Relaxed structures from a DFT study of these cases:
- C on Ga's site with added H near the interface of Al2O3 on cation-terminated In0.5Ga0.5As(001)
- C on Ga's site near the interface of Al2O3 on cation-terminated In0.5Ga0.5As(001)

They can include metastable forms and reference structures, such as a clean host or a free molecule. Learned potentials proposed many of the starting structures, and made any amorphous part.

A periodic cell (Al58As48CGa27H3In28O98, charge -2), relaxed in r2SCAN:
263
Lattice="11.849 0 0 0 11.7451 0 0.4268 0.5867 31.418" pbc="T T T"
In 6.599 5.497 -0.001
In 0.442 0.125 0.053
Ga 9.142 3.125 0.085
O 7.908 10.616 0.113
Ga 2.667 3.381 0.325
In 11.401 6.598 0.299
In 6.153 0.064 0.451
Ga 2.896 9.177 0.874
Ga 8.955 9.268 0.892
As 4.29 4.875 1.566
As 7.627 1.854 1.655
As 10.233 4.71 1.695
As 1.646 1.679 1.834
As 7.467 7.519 1.764
As 1.496 7.504 1.861
As 10.527 10.801 1.897
As 4.421 10.643 2.013
In 5.858 3.345 3.027
Ga 8.969 0.369 3.233
In 11.872 3.219 3.163
Ga 8.824 6.12 3.242
Ga 2.989 6.073 3.259
In 5.991 8.988 3.339
In 11.886 9.141 3.348
Ga 2.982 0.36 3.397
As 4.436 1.827 4.713
As 10.275 1.821 4.738
As 1.617 4.623 4.733
As 7.485 4.635 4.694
As 10.261 7.575 4.707
As 7.609 10.562 4.695
As 4.291 7.599 4.757
As 1.67 10.554 4.818
In 5.991 0.276 6.154
In 11.859 0.296 6.2
Ga 3.004 3.197 6.2
Ga 8.875 3.214 6.19
In 5.936 6.133 6.186
In 11.868 6.112 6.176
Ga 8.917 9.057 6.176
Ga 3.005 9.075 6.259
As 1.639 1.735 7.687
As 7.553 1.728 7.683
As 4.372 4.645 7.68
As 10.269 4.641 7.659
As 1.616 7.581 7.665
As 7.556 7.584 7.673
As 10.274 10.523 7.656
As 4.396 10.563 7.663
Ga 8.912 0.242 9.136
Ga 3.015 0.255 9.132
Ga 2.992 6.108 9.102
Ga 8.913 6.069 9.134
In 11.854 9.035 9.127
In 5.967 9.077 9.131
In 5.974 3.195 9.177
In 11.83 3.152 9.159
As 4.392 1.7 10.639
As 1.608 4.657 10.569
As 4.378 7.549 10.562
As 10.295 7.511 10.598
As 1.615 10.524 10.556
As 7.588 10.497 10.621
As 10.281 1.642 10.663
As 7.62 4.583 10.692
Ga 2.933 8.988 11.946
Ga 2.947 3.178 12.011
In 6.031 6.142 12.05
In 11.888 6.069 12.118
Ga 9.013 9.023 12.064
In 11.809 11.812 12.132
In 6.018 11.968 12.117
Ga 8.943 3.057 12.221
As 4.322 4.714 13.414
As 4.291 10.454 13.358
As 1.551 1.73 13.454
As 10.334 4.566 13.637
As 1.599 7.632 13.554
As 7.615 7.574 13.58
As 10.098 10.526 13.605
As 7.425 1.722 13.811
Ga 2.987 11.986 14.75
Ga 3.091 6.216 14.899
In 5.97 9.177 14.86
In 5.779 3.336 15.023
In 11.632 8.959 14.952
In 11.98 3.168 15.149
Ga 8.952 6.037 15.075
H 9.143 0.589 15.25
C 8.131 0.895 15.532
As 1.487 10.638 16.156
As 4.446 1.449 16.291
As 7.368 10.934 16.275
As 1.944 4.647 16.373
As 4.476 7.662 16.417
As 7.593 4.509 16.546
As 10.3 7.433 16.689
Ga 8.468 2.099 17.17
As 10.876 2.009 17.273
Ga 2.756 9.061 17.462
Ga 8.782 9.271 17.469
Ga 3.154 2.906 17.631
In 6.427 6.513 17.762
In 0.478 6.026 17.991
H 11.104 3.208 18.16
O 1.519 7.87 18.205
O 7.325 8.311 18.281
In 5.929 12.057 18.272
In 0.954 11.947 18.353
O 1.8 2.113 18.688
O 7.776 1.402 18.795
O 4.431 3.347 18.939
O 2.592 10.145 19.087
O 8.716 10.23 19.169
O 3.511 6.065 19.522
O 4.271 0.696 19.63
O 0.81 4.725 19.739
Al 1.14 8.625 19.722
Al 7.173 9.354 19.72
O 5.602 10.185 19.692
Al 4.7 4.863 19.766
O 6.182 5.876 19.776
O 11.351 9.312 19.776
Al 1.241 3.044 20.072
Al 10.207 10.718 20.13
Al 3.934 10.766 20.144
O 11.804 11.69 20.137
Al 8.076 1.494 20.614
Al 4.431 2.278 20.558
O 12.041 7.195 20.632
O 6.347 2.208 20.831
O 11.552 2.554 20.773
O 2.444 8.402 20.941
Al 3.25 6.874 20.995
O 9.653 0.574 21.051
O 2.684 3.014 21.103
Al 0.599 5.628 21.218
O 7.271 8.262 21.156
Al 6.3 6.749 21.346
O 8.651 3.15 21.353
O 4.876 4.061 21.358
Al 10.994 8.472 21.405
O 9.617 9.725 21.525
Al 11.498 0.915 21.666
Al 6.799 3.711 21.831
O 3.234 10.69 21.841
O 7.418 11.922 21.823
Al 10.372 3.351 21.866
O 2.255 5.728 21.987
O 4.677 6.988 22.015
O 11.044 4.997 22.132
O 4.389 1.272 22.163
O 7.049 5.458 22.308
O 1.33 1 22.397
Al 3.167 4.139 22.439
O 9.912 7.463 22.445
Al 6.084 1.108 22.533
Al 8.493 8.629 22.506
O 0.398 9.185 22.49
Al 2.221 9.312 22.473
Al 9.039 11.477 22.743
Al 2.959 0.454 22.812
O 10.911 11.529 23.079
O 11.074 2.377 23.19
O 6.634 2.716 23.281
Al 10.368 6.075 23.425
O 1.666 3.816 23.591
O 2.923 8.143 23.64
O 4.241 4.8 23.694
O 8.541 10.003 23.706
Al 1.128 2.127 23.791
Al 3.854 6.604 23.809
O 7.625 7.697 23.807
Al 11.874 10.306 23.844
O 8.889 1.187 23.873
Al 7.418 5.975 23.984
O 1.839 10.374 24.108
O 9.067 5.17 24.167
O 6.238 0.473 24.308
O 2.875 1.374 24.346
O 11.817 6.403 24.404
Al 7.396 1.791 24.544
Al 1.241 5.147 24.734
Al 10.377 1.652 24.82
O 5.28 6.824 24.802
Al 8.185 8.943 25.109
Al 2.441 9.016 25.114
O 12.156 1.448 25.189
O 6.897 4.823 25.203
O 11.059 9.562 25.216
Al 5.122 4.757 25.25
O 2.688 5.967 25.263
O 6.371 9.548 25.388
O 9.504 7.562 25.53
O 10.311 3.339 25.723
Al 8.63 4.131 25.655
Al 11.447 7.79 25.7
Al 6.114 11.247 25.794
Al 3.766 1.523 25.874
O 4.71 3.084 25.941
Al 5.414 8.178 25.945
O 7.889 2.523 26.016
O 1.282 8.324 26.213
O 3.754 8.802 26.24
O 9.796 12.221 26.198
O 1.085 4.316 26.296
O 4.617 11.831 26.482
O 8.623 9.692 26.695
Al 10.315 10.501 26.694
Al 0.797 1.045 26.809
O 4.599 5.383 26.935
Al 2.679 5.119 27.031
O 11.19 6.581 27.039
Al 9.425 6.655 27.043
O 12.138 11.173 27.043
O 2.447 1.509 27.095
Al 11.464 3.658 27.064
O 6.627 7.481 27.083
O 8.823 5.022 27.194
O 6.988 12.049 27.151
Al 8.518 1.238 27.297
Al 2.635 8.108 27.613
Al 4.932 3.669 27.723
O 11.6 2.058 27.825
O 1.954 6.459 27.987
Al 7.655 8.829 28.043
O 3.171 3.813 28.195
Al 5.677 6.334 28.151
O 10.853 9.447 28.203
Al 5.465 12.087 28.331
O 4.962 2.081 28.429
O 8.934 2.613 28.444
O 6.378 4.59 28.43
O 4.207 7.573 28.398
O 6.072 9.713 28.44
Al 12.14 6.204 28.456
O 8.903 7.459 28.453
Al 0.388 10.424 28.613
Al 3.129 1.957 28.744
Al 8.134 4.171 28.653
O 11.792 4.485 28.663
O 1.985 9.534 28.69
O 9.277 12.004 28.752
O 3.759 11.89 29.111
Al 10.561 1.431 29.173
Al 10.014 8.471 29.468
Al 5.223 8.559 29.453
O 8.459 9.497 29.513
O 6.226 7.114 29.74
O 11.462 7.19 29.683
O 11.759 11.779 29.695
Al 3.054 10.483 29.766
Al 8.119 11.16 29.778
O 6.568 12.04 29.803
O 1.756 2.122 29.881
Al 0.676 3.524 30.011
O 8.548 4.687 30.292
O 10.94 2.646 30.549
O 4.189 9.377 30.595
H 4.106 3.279 30.755
O 1.488 4.656 31.061
O 10.434 8.799 31.197
O 2.154 10.806 31.236

A periodic cell (Al58As48CGa27H3In28O98, charge -2), relaxed in r2SCAN:
263
Lattice="11.849 0 0 0 11.7451 0 0.4268 0.5867 31.418" pbc="T T T"
In 6.549 5.619 0.03
In 0.455 0.12 0.06
Ga 9.114 3.135 0.099
O 7.887 10.605 0.114
Ga 2.669 3.306 0.236
In 11.446 6.614 0.272
In 6.148 0.081 0.439
Ga 8.987 9.289 0.839
Ga 2.922 9.198 0.873
As 4.397 4.746 1.511
As 7.659 1.829 1.654
As 10.273 4.721 1.657
As 7.551 7.48 1.741
As 1.686 1.676 1.823
As 1.565 7.485 1.827
As 10.557 10.791 1.886
As 4.447 10.656 2.006
In 0.069 3.236 3.128
In 5.94 3.29 3.091
Ga 9.034 0.391 3.223
Ga 3.13 6.102 3.187
Ga 8.905 6.095 3.246
In 6.026 8.987 3.285
In 0.102 9.132 3.324
Ga 3.024 0.371 3.397
As 1.712 4.66 4.622
As 7.658 10.573 4.617
As 4.476 1.819 4.719
As 10.321 1.864 4.71
As 7.542 4.657 4.696
As 4.358 7.615 4.724
As 10.318 7.589 4.673
As 1.709 10.569 4.791
In 6.058 0.272 6.141
In 0.121 6.143 6.122
Ga 8.987 9.112 6.127
In 11.898 0.329 6.165
Ga 3.053 3.246 6.16
Ga 8.945 3.26 6.2
In 6.003 6.172 6.185
Ga 3.058 9.107 6.236
As 7.621 1.745 7.641
As 1.664 1.791 7.608
As 4.403 4.699 7.629
As 10.346 4.728 7.626
As 1.674 7.624 7.633
As 7.605 7.695 7.603
As 4.451 10.581 7.641
As 10.339 10.555 7.619
Ga 3.031 0.311 9.06
Ga 8.987 0.27 9.116
In 6.022 3.241 9.101
In 11.905 3.22 9.13
Ga 3.051 6.168 9.091
Ga 8.999 6.255 9.068
In 11.925 9.087 9.123
In 6.037 9.132 9.162
As 4.386 1.772 10.5
As 1.654 4.742 10.54
As 7.632 4.789 10.475
As 1.686 10.575 10.537
As 10.303 1.747 10.589
As 4.426 7.607 10.555
As 10.344 7.653 10.641
As 7.64 10.59 10.63
In 6.036 0.419 12.025
Ga 3.054 3.279 11.952
Ga 8.87 3.282 11.989
Ga 3.054 9.082 11.993
In 11.923 0.262 12.051
In 11.93 6.135 12.123
In 6.076 6.191 12.056
Ga 8.972 9.114 12.164
As 1.701 1.801 13.367
As 7.565 1.91 13.441
As 4.435 4.71 13.432
As 4.5 10.504 13.362
As 10.358 4.582 13.538
As 1.696 7.647 13.532
As 7.669 7.579 13.613
As 10.495 10.461 13.675
H 9.066 0.617 14.382
Ga 3.133 0.299 14.67
Ga 3.122 6.163 14.892
In 11.91 3.013 15.027
In 5.93 3.208 14.96
In 6.197 9.296 15.01
C 9.57 11.614 15.01
Ga 9.031 6.01 15.07
In 11.904 8.873 15.194
As 8.035 10.96 16.134
As 1.75 10.635 16.168
As 4.536 1.418 16.265
As 1.849 4.553 16.308
As 10.508 1.125 16.361
As 4.548 7.628 16.378
As 7.674 4.491 16.508
As 10.364 7.362 16.735
Ga 2.874 8.992 17.533
Ga 3.119 2.801 17.579
Ga 8.788 9.16 17.571
Ga 9.109 2.672 17.784
In 6.452 6.435 17.757
In 0.546 5.989 18.009
In 0.708 11.991 18.141
O 1.513 7.841 18.176
H 10.279 3.569 18.334
O 7.298 8.247 18.306
In 6.177 12.012 18.321
O 1.604 2.128 18.545
O 8.149 1.651 18.936
O 4.344 3.281 18.925
O 2.532 9.997 19.139
O 8.67 10.134 19.235
O 3.454 6.012 19.509
O 4.14 0.61 19.682
O 0.748 4.699 19.714
Al 4.636 4.795 19.749
Al 1.179 8.675 19.689
O 6.13 5.801 19.769
Al 7.046 9.292 19.756
O 11.368 9.319 19.805
Al 1.167 3.004 20.017
O 5.392 9.808 19.959
O 11.692 11.745 20
Al 10.16 10.68 20.142
Al 3.875 10.681 20.173
Al 4.365 2.178 20.531
O 11.993 7.154 20.589
Al 8.11 1.513 20.702
O 6.323 2.166 20.843
O 11.508 2.537 20.805
Al 3.217 6.831 20.983
O 2.379 8.33 20.992
O 9.65 0.532 21.15
O 2.608 2.967 21.055
Al 0.564 5.604 21.202
O 7.298 8.167 21.171
O 4.811 4.005 21.349
Al 6.265 6.705 21.328
Al 10.992 8.432 21.402
O 8.622 3.148 21.475
Al 11.467 0.871 21.63
O 9.627 9.686 21.558
Al 6.738 3.677 21.848
Al 10.35 3.335 21.914
O 3.147 10.652 21.883
O 7.413 11.92 21.88
O 2.219 5.678 21.977
O 4.639 6.929 22.014
O 4.346 1.268 22.199
O 11.036 4.974 22.157
O 6.994 5.423 22.325
O 1.276 0.969 22.396
Al 3.133 4.081 22.405
Al 6.045 1.086 22.536
O 9.905 7.429 22.47
Al 8.487 8.587 22.51
O 0.366 9.132 22.529
Al 2.184 9.261 22.503
Al 2.912 0.431 22.798
Al 9.029 11.454 22.785
O 10.906 11.515 23.13
O 11.045 2.391 23.253
O 6.577 2.695 23.308
Al 10.348 6.041 23.44
O 1.648 3.772 23.598
O 4.2 4.757 23.683
O 2.9 8.096 23.67
O 8.527 9.971 23.725
Al 1.066 2.097 23.789
Al 3.838 6.561 23.768
O 7.607 7.669 23.838
O 8.862 1.162 23.928
Al 11.845 10.262 23.866
Al 7.389 5.947 23.986
O 9.04 5.156 24.207
O 1.791 10.314 24.166
O 6.2 0.457 24.342
O 2.818 1.317 24.359
O 11.789 6.372 24.435
Al 7.358 1.776 24.559
Al 1.219 5.107 24.725
Al 10.346 1.645 24.849
O 5.247 6.783 24.795
Al 8.167 8.918 25.117
Al 2.41 8.96 25.138
O 12.12 1.464 25.23
Al 5.076 4.736 25.239
O 6.857 4.805 25.222
O 2.663 5.919 25.275
O 11.028 9.535 25.252
O 6.345 9.528 25.414
O 9.471 7.549 25.569
Al 8.573 4.12 25.693
Al 11.413 7.759 25.715
O 10.25 3.325 25.786
Al 6.094 11.23 25.816
Al 3.727 1.494 25.865
Al 5.39 8.143 25.921
O 7.835 2.508 26.049
O 4.656 3.068 25.956
O 1.046 4.296 26.307
O 1.251 8.284 26.255
O 3.731 8.75 26.271
O 9.77 12.221 26.254
O 4.6 11.825 26.521
O 8.594 9.679 26.715
Al 10.289 10.489 26.697
Al 0.769 1.036 26.827
O 4.561 5.369 26.942
Al 2.641 5.097 27.017
O 2.421 1.49 27.112
Al 11.436 3.64 27.077
O 11.147 6.546 27.055
Al 9.383 6.632 27.063
O 6.572 7.469 27.114
O 12.116 11.165 27.064
O 8.742 5.017 27.248
O 6.967 12.029 27.19
Al 8.478 1.258 27.332
Al 2.606 8.077 27.632
Al 4.882 3.663 27.724
O 11.577 2.05 27.869
O 1.934 6.427 28.007
Al 7.633 8.818 28.048
O 3.124 3.8 28.207
Al 5.61 6.324 28.161
O 10.83 9.44 28.214
Al 5.434 12.099 28.33
Al 12.117 6.184 28.449
O 4.936 2.087 28.456
O 8.833 2.639 28.528
O 6.295 4.6 28.49
O 8.872 7.44 28.481
O 4.168 7.549 28.459
O 6.07 9.704 28.474
Al 12.215 10.41 28.623
Al 3.103 1.948 28.743
Al 8.039 4.196 28.715
O 11.752 4.474 28.681
O 1.96 9.515 28.717
O 9.246 12.023 28.795
O 3.73 11.892 29.129
Al 10.552 1.406 29.21
Al 10.002 8.46 29.462
Al 5.203 8.561 29.46
O 8.447 9.483 29.533
O 11.44 7.166 29.681
O 11.746 11.765 29.723
O 6.2 7.109 29.771
Al 3.034 10.476 29.769
Al 8.077 11.146 29.771
O 6.532 12.034 29.817
O 1.741 2.118 29.91
Al 0.651 3.519 30.007
O 8.35 4.735 30.427
O 10.903 2.663 30.565
O 4.189 9.391 30.604
H 4.142 3.251 30.688
O 1.498 4.641 31.052
O 10.478 8.817 31.177
O 2.152 10.801 31.254

A periodic cell (Al58As48CGa27H3In28O98, charge +1, net moment 1 μB), relaxed in r2SCAN:
263
Lattice="11.849 0 0 0 11.7451 0 0.4268 0.5867 31.418" pbc="T T T"
In 6.528 5.616 0.022
In 0.46 0.11 0.056
Ga 9.097 3.125 0.107
O 7.886 10.589 0.133
Ga 2.66 3.298 0.244
In 11.437 6.58 0.272
In 6.136 0.042 0.464
Ga 8.975 9.26 0.85
Ga 2.903 9.155 0.856
As 4.392 4.713 1.519
As 7.659 1.785 1.665
As 10.267 4.689 1.669
As 1.687 1.645 1.827
As 1.556 7.441 1.827
As 7.542 7.445 1.751
As 10.556 10.755 1.887
As 4.43 10.598 2.012
In 0.052 3.183 3.127
In 5.929 3.232 3.077
Ga 9.026 0.329 3.23
Ga 3.111 6.05 3.189
Ga 8.888 6.041 3.246
In 6 8.925 3.29
In 0.082 9.079 3.312
Ga 3.009 0.312 3.394
As 1.704 4.591 4.638
As 7.647 10.488 4.635
As 4.472 1.754 4.718
As 10.32 1.793 4.725
As 7.532 4.582 4.695
As 4.343 7.546 4.743
As 10.308 7.526 4.678
As 1.692 10.501 4.792
In 6.034 0.187 6.129
In 0.102 6.072 6.114
Ga 8.962 9.007 6.138
In 11.894 0.254 6.167
Ga 3.051 3.164 6.159
Ga 8.928 3.176 6.187
In 5.981 6.075 6.171
Ga 3.024 9.028 6.228
As 1.685 1.694 7.632
As 7.594 1.664 7.643
As 10.339 4.625 7.623
As 7.599 7.538 7.632
As 4.415 10.498 7.641
As 10.317 10.473 7.617
As 4.396 4.609 7.657
As 1.658 7.533 7.654
Ga 3.031 0.21 9.096
Ga 8.953 0.178 9.08
In 6.003 3.138 9.112
In 11.926 3.148 9.095
Ga 3.03 6.065 9.1
Ga 8.979 6.065 9.098
In 5.97 8.98 9.083
In 11.889 8.997 9.1
As 10.348 1.628 10.544
As 7.574 10.441 10.535
As 4.393 1.681 10.583
As 1.654 4.631 10.584
As 7.645 4.564 10.598
As 4.409 7.488 10.581
As 10.322 7.515 10.61
As 1.645 10.472 10.557
Ga 3.019 3.162 12.017
In 6.056 6.045 12.05
Ga 2.982 8.951 11.964
Ga 8.884 8.952 12.011
In 5.994 11.917 11.993
Ga 9.004 3.041 12.051
In 11.921 6.054 12.107
In 11.883 11.898 12.062
As 4.372 10.402 13.37
As 7.724 1.444 13.54
As 1.622 1.708 13.472
As 4.475 4.551 13.495
As 10.118 10.49 13.494
As 10.348 4.517 13.575
As 7.61 7.501 13.601
As 1.623 7.605 13.563
C 8.866 11.75 14.537
Ga 3.02 11.896 14.738
Ga 3.172 6.151 14.874
In 6.085 9.202 14.935
In 6.026 2.974 14.971
Ga 9.029 5.998 15.045
In 11.664 8.942 15.028
H 9.586 0.627 15.077
In 11.955 3.118 15.109
As 7.756 10.944 16.06
As 1.481 10.635 16.18
As 4.495 1.316 16.317
As 1.987 4.55 16.314
As 4.482 7.674 16.397
As 7.564 4.53 16.53
As 10.358 7.352 16.7
As 10.832 1.837 17.176
Ga 2.782 9.068 17.491
Ga 8.815 9.198 17.475
Ga 3.193 2.824 17.649
Ga 8.602 2.582 17.654
In 6.361 6.529 17.794
In 0.642 5.97 17.954
H 11.188 3.018 18.065
O 1.499 7.884 18.207
O 7.357 8.281 18.293
In 6.021 12.084 18.324
In 1.154 11.804 18.504
O 1.767 2.083 18.664
O 7.813 1.513 18.91
O 4.432 3.344 18.94
O 2.745 10.244 19.018
O 8.724 10.235 19.122
O 3.451 6.052 19.501
O 4.298 0.737 19.652
O 0.741 4.715 19.706
Al 7.214 9.342 19.731
O 5.675 10.228 19.695
Al 4.652 4.86 19.778
O 6.138 5.873 19.783
Al 0.993 8.47 19.753
O 11.309 9.311 19.785
Al 1.205 3.025 20.058
Al 10.182 10.738 20.141
Al 4.013 10.809 20.169
O 11.784 11.702 20.151
Al 4.418 2.286 20.606
O 11.928 7.151 20.632
Al 8.053 1.521 20.743
O 11.519 2.567 20.787
O 6.319 2.23 20.9
O 2.368 8.395 20.883
Al 3.194 6.867 20.982
O 9.628 0.579 21.08
O 2.647 3.019 21.083
Al 0.527 5.592 21.224
O 7.241 8.256 21.165
O 8.623 3.171 21.418
O 4.824 4.069 21.372
Al 6.259 6.752 21.36
Al 10.92 8.476 21.438
O 9.554 9.719 21.505
Al 11.476 0.925 21.7
O 3.232 10.674 21.822
Al 10.345 3.352 21.91
Al 6.75 3.732 21.9
O 7.391 11.949 21.894
O 2.189 5.716 21.954
O 4.622 6.986 21.99
O 4.348 1.262 22.204
O 10.989 4.999 22.167
O 1.312 1 22.412
Al 3.113 4.141 22.44
O 6.985 5.478 22.352
Al 2.189 9.305 22.434
O 9.861 7.472 22.475
Al 8.447 8.639 22.532
O 0.363 9.173 22.482
Al 6.038 1.118 22.608
Al 9.018 11.498 22.794
Al 2.922 12.156 22.853
O 10.889 11.519 23.08
O 11.055 2.365 23.209
O 6.588 2.731 23.345
Al 10.303 6.087 23.467
O 1.636 3.817 23.596
O 2.89 8.136 23.603
O 4.201 4.798 23.695
O 8.534 10.018 23.723
Al 1.114 2.123 23.817
Al 3.834 6.605 23.819
O 7.595 7.729 23.838
Al 11.857 10.303 23.842
O 8.869 1.211 23.914
Al 7.311 6.02 24.045
O 1.834 10.383 24.068
O 8.992 5.209 24.218
O 6.211 0.488 24.366
O 2.838 1.349 24.381
O 11.779 6.414 24.409
Al 7.373 1.804 24.6
Al 1.207 5.162 24.734
O 5.302 6.838 24.755
Al 10.347 1.69 24.87
Al 2.427 9.011 25.083
Al 8.179 8.965 25.131
O 12.125 1.484 25.224
Al 5.078 4.691 25.247
O 6.841 4.815 25.243
O 2.659 5.988 25.247
O 11.044 9.582 25.222
O 6.368 9.568 25.413
O 9.486 7.587 25.55
Al 8.578 4.161 25.699
Al 11.424 7.807 25.704
O 10.274 3.377 25.752
Al 6.101 11.254 25.848
Al 3.731 1.498 25.907
Al 5.415 8.183 25.923
O 4.668 3.058 25.963
O 7.864 2.544 26.067
O 9.77 0.514 26.245
O 1.267 8.342 26.197
O 3.746 8.787 26.205
O 1.064 4.334 26.3
O 4.596 11.825 26.536
O 8.615 9.718 26.715
Al 10.303 10.528 26.701
Al 0.765 1.069 26.838
O 4.561 5.381 26.908
Al 2.652 5.128 27.026
O 11.168 6.584 27.035
O 2.418 1.512 27.132
Al 11.443 3.683 27.078
Al 9.402 6.665 27.055
O 6.61 7.485 27.085
O 12.114 11.194 27.051
O 8.767 5.046 27.25
O 6.969 12.072 27.199
Al 8.488 1.284 27.355
Al 2.623 8.122 27.589
Al 4.889 3.68 27.737
O 11.566 2.086 27.857
O 1.944 6.478 27.975
Al 5.634 6.343 28.129
Al 7.658 8.843 28.051
O 3.134 3.83 28.21
O 10.849 9.455 28.204
Al 12.134 6.219 28.438
O 4.198 7.584 28.384
Al 5.441 12.12 28.36
O 4.937 2.105 28.461
O 8.85 2.666 28.533
O 6.307 4.622 28.464
O 8.89 7.466 28.472
O 6.086 9.717 28.456
Al 12.231 10.432 28.611
Al 8.051 4.22 28.717
O 11.773 4.508 28.677
O 1.982 9.546 28.675
Al 3.105 1.971 28.769
O 9.256 12.044 28.798
Al 10.559 1.435 29.213
O 3.738 11.916 29.154
Al 5.21 8.572 29.436
Al 10.021 8.477 29.463
O 8.468 9.505 29.529
O 11.459 7.19 29.674
O 11.758 11.787 29.708
O 6.194 7.113 29.752
Al 3.041 10.486 29.763
Al 8.098 11.164 29.788
O 6.545 12.041 29.831
O 1.73 2.142 29.914
Al 0.645 3.544 30.019
O 8.339 4.738 30.437
O 10.899 2.684 30.565
O 4.184 9.38 30.584
H 4.123 3.235 30.687
O 1.494 4.654 31.075
O 10.467 8.792 31.191
O 2.139 10.774 31.244
